At the r2SCAN+rVV10 level, co-substituted layered hexagonal GaN (no buckling allowed) with Be at a cation fraction of 4.17% and O at an anion fraction of 4.17% (stress-free, one quasi-random Ga46Be2N46O2 cell) shows an effective coordination number around O of 2.5 and a mean bond distance of O to its bonded neighbours of 1.817 Å.
According to r2SCAN+rVV10, charge-compensated Al/Ce co-doped polar orthorhombic HfO2 (Pca2_1) with Al on 6.25% and Ce on 3.12% of cation sites and vacancies on 1.56% of O sites (stress-free, one quasi-random Hf29Al2CeO63 cell) has an effective coordination number around O of 3.3 and a mean bond distance of O to its bonded neighbours of 2.113 Å.